DFT results

The reaction O-H* + O-MoO2Cl* → (O)2MoO2* + HCl (later ligand exchange; following O-H* + MoO2Cl2 → O-MoO2Cl* + HCl; the grafted Mo is bonded to two O and one OH of the surface) on hydroxylated m-HfO2(001), OH_br density = 7.6 nm⁻² (br = bridging) (1.06 nm² supercell) was studied in r2SCAN+rVV10, where its zero-point energy correction to the reaction energy to the separated products equals -0.15 eV.
Within transition-state theory on r2SCAN+rVV10, a Mo adatom on Au(100) (remark: this method missed its lab check on barriers; the adatom is metastable, as it's lower once it enters or rearranges the surface; functionals disagree on its spin) is found to have a site-to-site jump frequency per path along the easiest direction at 25 °C of 0.66 s⁻¹, a site-to-site jump frequency per path along the easiest direction at 100 °C of 230 s⁻¹, a site-to-site jump frequency per path along the easiest direction at 250 °C of 190000 s⁻¹ and a site-to-site jump frequency per path along the easiest direction at 400 °C of 7.8e+06 s⁻¹.
Within r2SCAN+rVV10, an adsorbed Ag monomer on the clean (0001) surface of beta-Si3N4 (no reaction with the surface) (remark: this method missed its lab check; the surface is metastable, as it has a lower form) is found to have an adsorption energy relative to the isolated gas-phase atom (positive = exothermic) of 2.51 eV.
Within LAK on r2SCAN geometries, an O atom (bonded to 2 In, 1 Ga and 1 Zn; to 2 In and 1 Ga without the defect; 3.25 Å from the defect) at interstitial H (charge -1; as a hydroxyl; nearest metals In at 2.5 Å, Zn at 2.6 Å, Ga at 2.6 Å, In at 2.6 Å and In at 3.0 Å) in amorphous multicomponent oxide with In, Ga and Zn cations in a mole ratio of 2:1:1 (remark: such values missed their lab check; a learned potential made the glass; it may ionize in a larger cell; metals trap two of the electrons, and in HSE06 such forms are almost never as stable as charge +1; includes a lasting rearrangement of the glass) is found to have a ¹⁷O quadrupole coupling C_Q (eQV_zz/h) of -1.56 MHz.
Within harmonic transition-state theory on rev-vdW-DF2, the reaction TiI* → Ti* + I* on Si-terminated C54-TiSi2(111) precovered with 8.8 Si per nm² (supercell area of 1.36 nm²) (remark: this method missed its lab check on clean surfaces' barriers; no saddle was found on the path) is found to have a log10 k_fwd (s⁻¹) at 200 °C of 3.5, a log10 k_fwd (s⁻¹) at 300 °C of 5.2, a log10 k_fwd (s⁻¹) at 400 °C of 6.4 and a log10 of the reverse reaction rate per site in s⁻¹ at unit coverages and 300 °C of 11.8.
LaPtAl (Pnma, #62) (r2SCAN cell and atomic positions, with c > a > b) was studied in DFT-PBEsol, where its ρλ along the a axis at constant λ equals 23.9 ×10⁻¹⁶ Ω m², its ρ₀λ product along b (constant mean free path approximation) equals 26.1 ×10⁻¹⁶ Ω m², its resistivity–mean free path product for transport along c, constant-λ approximation equals 37.1 ×10⁻¹⁶ Ω m² and its ρ×λ figure of merit (constant mean free path, from the isotropic average of the conductivity tensor) equals 28.0 ×10⁻¹⁶ Ω m².
A Zn atom (bonded to 4 O; to 5 O without the defect; 2.51 Å from the defect) at an O vacancy (charge 0; the missing O was bonded to 2 In, 1 Ga and 1 Zn; nearest metals Ga at 1.8 Å, In at 2.1 Å, In at 2.1 Å, Zn at 2.5 Å and Ga at 3.5 Å) in amorphous multicomponent oxide with In, Ga and Zn cations in a mole ratio of 5:1:3 was studied in DFT-r2SCAN (remark: not checked against measurements; a learned potential made the glass; with the core hole its sign may differ), where its initial-state Zn 1s core-level binding energy shift relative to the Zn average in the defect-free film equals 0.31 eV and its initial-state Zn 1s core-level binding energy shift relative to the same atom in the defect-free structure equals 0.28 eV.
The reaction O-H* + SiMe2(NMe2)2 → O-SiMe2(NMe2)* + HNMe2 (SiMe2(NMe2)2 = bis(dimethylamino)dimethylsilane) on amorphous Ta2O5 surface with an OH density of 4.7 nm⁻² (1.27 nm² supercell, gas pressure 10 Pa) was studied in transition-state theory on ωB97M-V//r2SCAN+rVV10 (remark: r2SCAN+rVV10 missed its lab check on sticking probabilities; a lower path may exist; one patch of a glass that a learned potential made; the saddle may be that of another motion; the slab has a lower form; with estimated vibrations), where its Arrhenius activation energy E_a with the adsorbed state as initial state, T = 250 °C equals 0.53 eV, its decadic logarithm of the rate coefficient in s⁻¹ for reaction out of the adsorbed state at 250 °C equals 9.4, its base-10 logarithm of the reverse rate coefficient in s⁻¹ at 250 °C equals 2.5 and its log10 of the reaction probability at 250 °C equals 0.0.
Within rev-vdW-DF2, NH2 on the clean TiN(111) surface, Ti-terminated (non-dissociative adsorption, θ = 1.08 nm⁻²) is found to have a shortest N-Ti bond length between adsorbate and surface of 2.17 Å.
Lu4Rh7Ge6 (Im-3m, #229) (at the r2SCAN equilibrium geometry) was studied in LAK + Boltzmann transport with a constant mean free path (remark: the same calculation in r2SCAN missed its lab check; the mean Hall coefficient's sign depends on the scattering that is assumed), where its weak-field ordinary Hall coefficient at 295 K equals 4.75 ×10⁻¹⁰ m³/C.
The point defect La_Al in α-Al2O3 (R-3c, #167) (charge 0, atom: O with 4 Al at 1.88 to 2.09 Å and 1 La at 2.85 Å, 2.9 Å from the defect) was studied in r2SCAN ΔSCF (remark: such values missed their lab check), where its O 1s core-level shift relative to the perfect crystal equals 0.10 eV, its initial-state contribution to the O 1s core-level shift relative to the perfect crystal equals 0.33 eV and its final-state contribution to the O 1s core-level shift relative to the perfect crystal equals -0.23 eV.
A C atom (in C5H9O2; bonded to 2 C and O) of reacted acetylacetone (enol) (turned into C5H9O2 (with H from the slab, on Si)) on H–Si(100)(2×1) with one Si–H bond per dimer atom (surface concentration Γ = 0.85 nm⁻²) was studied in r2SCAN ΔSCF on r2SCAN+rVV10 geometries (remark: not checked against measurements; other products may be lower), where its C 1s core-electron binding energy shift (ΔCEBE) relative to C attached to O and 2 C in gas-phase 2,4-pentanedione, with bond lengths to heavy atoms of 1.31, 1.38 and 1.49 Å equals -2.21 eV, its initial-state part of the C 1s shift (relative to C bonded to O and 2 C in gaseous Hacac, 1.31, 1.38 and 1.49 Å from its heavy neighbours) equals -0.83 eV and its final-state (screening) part of the C 1s shift (relative to C bonded to O and 2 C in gaseous Hacac, 1.31, 1.38 and 1.49 Å from its heavy neighbours) equals -1.38 eV.
Li7Sn2 (Cmmm, #65) (at the r2SCAN equilibrium geometry, lattice constants ordered c < a < b) was studied in HSE06 + Boltzmann transport with a constant mean free path (remark: not checked against measurements), where its three-axis average of the transverse orbital MR at a field-mean free path product of 100 T nm equals 1.5 %, its three-axis average of the transverse orbital MR at a field-mean free path product of 1000 T nm equals 54 %, its longitudinal orbital magnetoresistance Δρ/ρ at Bℓ = 100 T nm, averaged over three axes equals 0.56 % and its longitudinal orbital magnetoresistance Δρ/ρ at Bℓ = 1000 T nm, averaged over three axes equals 22 %.
Within rev-vdW-DF2, the reaction MoO2I2(g) + 3 H2(g) → Mo(s) + 2 H2O(g) + 2 HI(g) (remark: this method missed its lab check, putting depositions too far uphill) is found to have an electronic energy of reaction of 0.58 eV, a free energy change of the reaction at 200 °C, 1 bar of each gas of 0.73 eV, a free energy change of the reaction at 300 °C, 1 bar of each gas of 0.70 eV and a free energy change of the reaction at 400 °C, 1 bar of each gas of 0.68 eV.
an isolated pair of neutral Si and Rh atoms (lowest electronic state found, spin-unrestricted) was studied in scalar-relativistic r2SCAN, where its expectation value of S² at a separation of 1.1 Å equals 0.75, its expectation value of S² at a separation of 1.2 Å equals 0.76, its expectation value of S² at a separation of 1.3 Å equals 0.76, its expectation value of S² at a separation of 1.4 Å equals 0.76, its expectation value of S² at a separation of 1.5 Å equals 0.76 and its expectation value of S² at a separation of 1.6 Å equals 0.76.
the gas-phase dissociative ionization e⁻ + ZrO(OH)2 → ZrO(OH) + OH⁺ + 2 e⁻ was studied in ωB97M-V//ωB97X-D3(BJ) (remark: not checked against measurements), where its thermodynamic threshold (T = 0 K) equals 18.29 eV.
the decomposition of adsorbed SiBr3N(CH3)2 to adsorbed SiBr2N(CH3)2 and adsorbed Br on the silicon-terminated (10-11) face of hexagonal MoSi2 was studied in harmonic transition-state theory on rev-vdW-DF2 (remark: this method missed its lab check on barriers; the saddle is mainly another motion than the bond's breaking), where its log10 k_fwd (s⁻¹) at 200 °C equals 4.9, its log10 k_fwd (s⁻¹) at 300 °C equals 6.0, its log10 k_fwd (s⁻¹) at 400 °C equals 6.8 and its log10 of the reaction probability per gas-surface collision at 300 °C equals -6.1.
A Ta atom (in C8H24N4Ta; bonded to 4 N, and to O of the surface) of the adsorbed product of the step Ta(NMe2)5 → Ta(NMe2)4* + NMe2* on clean amorphous InGaZnO4 surface (surface concentration Γ = 0.86 nm⁻²) was studied in r2SCAN ΔSCF on r2SCAN+rVV10 geometries (remark: its lab check passed, but had no case like this; one small patch, and a learned potential made the glass; its calibration, in a metal, may not carry over; the product may have lower forms; less sure for a transition metal in a compound), where its BE(Ta 4f7/2) relative to E_vac of the surface prior to adsorption (single-line experimental calibration) equals 30.77 eV.
Within rev-vdW-DF2, Al/Co-terminated CoAl(110) bearing a Cp adlayer (supercell area of 0.91 nm²) is found to have a work function for an areal density of 4.4 adsorbates per nm² of 3.97 eV and a mean Bader partial charge summed over each adsorbate, at 4.4 adsorbates per square nanometer of -0.79 e.
The point defect Pb_Ti in anatase (TiO2) was studied in DFT-r2SCAN (remark: this charge state isn't settled), where its shortest Pb–O bond length, q = 0 equals 2.06 Å, its Pb displacement from the ideal lattice site, charge state 0 equals 0.00 Å, its shortest Pb–O bond length, q = -2 equals 2.20 Å and its Pb displacement from the ideal lattice site, charge state -2 equals 0.01 Å.
H2(a) → 2 H(a) over Co(0001) was studied in r2SCAN+rVV10//rev-vdW-DF2 (remark: not checked against measurements), where its surface reaction energy ΔE, each adsorbate in its own cell equals -0.94 eV.
Within DFT-PBEsol, randomly located aluminum vacancy defects (V_Al) in NiAl (Pm-3m, #221) (12% of Al sites, equivalent to 6.1 per 100 total lattice sites) is found to have a shortest Al–Al distance of 2.73 Å, a smallest separation between any aluminum atom and its nearest nickel neighbour of 2.36 Å and a shortest Ni–Ni distance of 2.45 Å.
Off-center O on the Ir site in IrAl (Pm-3m, #221) was studied in PBEsol + defect scattering theory (remark: not checked against measurements; spin-orbit coupling would change it), where its specific residual resistivity (dilute limit) equals 21.1 μΩ cm per at.%.
the reaction N(CH3)2* → CH3NCH2* + H* on Si-terminated NiSi2(111) was studied in r2SCAN+rVV10//rev-vdW-DF2 (remark: not checked against measurements), where its surface reaction energy ΔE, each adsorbate in its own cell equals 0.58 eV.
Within r2SCAN on r2SCAN+rVV10 geometries, one HCl molecule in phosphosilicate glass with one P to eight Si (modelled as Si32P4O74) (at one cell's bottleneck, in a ring of 8 Si and 8 O atoms, centred 1.66 Å from the nearest atom of the undisturbed glass, closest contact H to O 1.91 Å) (remark: not checked against measurements; the glass is a bond-switching model; for the intact gas, which may also react with the glass) is found to have a permeation activation energy E_P (maximum along the most favorable pathway through the glass, measured from the free gas) of 1.67 eV and a diffusion barrier (highest point on the lowest-barrier path through the glass, relative to the lowest-energy site) of 1.85 eV.
An O atom (bonded to 2 In and 2 Zn; 3.49 Å from the defect) at an O vacancy holding one H (charge -1; as H on metal; the missing O was bonded to 1 Ga and 2 Zn; nearest metals Zn at 1.6 Å, Zn at 1.7 Å, Zn at 2.1 Å, Zn at 2.2 Å and Zn at 3.3 Å) in amorphous In-Ga-Zn oxide (In:Ga:Zn = 1:1:4) was studied in DFT-r2SCAN (remark: not checked against measurements; a learned potential made the glass; it may ionize in a larger cell; metals trap two of the electrons, and in HSE06 such forms are almost never as stable as charge +1; includes a lasting rearrangement of the glass; without the cell's charged background, about 0.2 eV higher per unit of positive charge; with the core hole its sign may differ), where its initial-state O 1s core-level binding energy shift relative to the O average in the defect-free film equals -0.42 eV and its initial-state O 1s core-level binding energy shift relative to the same atom in the defect-free structure equals -0.04 eV.
Within ωB97M(2)//PBE0-D3(BJ), the gas-phase reaction ZrBr(OMe)3 → ZrBr(OMe)2 + OMe (remark: not checked against measurements) is found to have a bond dissociation enthalpy at 298 K of 474.4 kJ mol⁻¹.
Within r2SCAN ΔSCF on r2SCAN+rVV10 geometries, a surface Ir atom (bonded to H and 9 Ir, and to Si of the adsorbate; 0.1 Å above the adsorbate-free surface's top heavy atom; one of 3 alike) beside reacted SiH3(NiPr2) (split into C6H14NSi (on Ir) and 3 × H (on Ir)) on clean Ir(111) surface (surface concentration Γ = 0.98 nm⁻²) (remark: its lab check passed, but had no case like this; other products may be lower) is found to have an Ir 4f7/2 BE (vs. E_F, one-point calibration to experiment) of 60.50 eV, a binding energy offset of the iridium 4f7/2 photoemission peak from the substrate's own peak of -0.31 eV, an initial-state term of ΔE_B(Ir 4f7/2) relative to the substrate line of -0.48 eV and a final-state contribution to the Ir 4f7/2 core-level shift relative to the substrate peak of 0.17 eV.
Substitutional Si on the Ni sublattice paired with a single Ni vacancy in Ni3Si (Pm-3m, #221) was studied in DFT-r2SCAN (remark: not checked against measurements; uses lower magnetic states in which it wasn't relaxed), where its ΔV_m equals 1.4 Å³, its Vineyard prefactor equals 25 THz and its absolute value of the saddle-point imaginary phonon frequency equals 4.6 THz.
a shorted capacitor of wurtzite GaN (0001) between Pt(111) electrodes (8 cation planes thick, fcc Pt strained to fit the film, abrupt single-domain model) was studied in PBEsol with a finer k-mesh on r2SCAN+rVV10 geometries (remark: the same calculation in HSE06 missed its lab check; in GaN, electron barriers came out too high and hole barriers too low), where its electron barrier height for polarization directed away from the interface equals 1.13 eV, its electron injection barrier at the electrode to which the polarization points equals 1.22 eV, its hole SBH at the interface on the tail side of the polarization vector equals 0.78 eV and its p-type Schottky barrier with polarisation pointing towards the interface equals 0.69 eV.
Within PBE0-D3(BJ)//ωB97X-D3(BJ), the gas-phase oxidative addition Ru(CO)4 + Si2H6 → Ru(SiH3)2(CO)4 (remark: the same calculation in ωB97M-V missed its lab check on activation energies) is found to have a ΔH‡ (298 K, singlet path, vs. separated reactants) of -24.5 kJ mol⁻¹.
Within r2SCAN+rVV10//rev-vdW-DF2, the reaction RuO(acac)* → RuO* + acac* on Ru(10-15) (acac: acetylacetonate) (remark: this method puts whole depositions too far uphill) is found to have a surface reaction energy ΔE, each adsorbate in its own cell of -0.49 eV.